Simulation summary

Calculations on B3-type ZnO with cation-site occupancies of 25% Na and 25% Al (stress-free, one quasi-random Zn24Na12Al12O48 cell) with LDA (remark: not checked against measurements) yield an energy relative to the wurtzite phase of 27.5 meV per formula unit.

Calculations on B3-type AlN with cation-site occupancies of 4.17% Be and 4.17% Ge (stress-free, one quasi-random Al44Be2Ge2N48 cell) with HSE06 on r²SCAN+rVV10 geometries (remark: not checked against measurements) yield an energy relative to the wurtzite phase of 56.5 meV per formula unit.

Calculations on B3-type Al0.75Sc0.25N with cation-site occupancies of 4.17% Ca and 4.17% Si (stress-free, one quasi-random Al32Sc12Si2Ca2N48 cell) with r²SCAN (remark: not checked against measurements) yield an energy relative to the wurtzite phase of 124.1 meV per formula unit.

With LDA, we obtain for Ca-doped rocksalt AlN with 12.5% cation substitution and charge-compensating vacancies on 4.17% of the nitrogen sites (stress-free, one quasi-random Al42Ca6N46 cell) (remark: the same calculation in r2SCAN+rVV10 missed its lab check) an energy relative to the wurtzite phase of 195.1 meV per formula unit.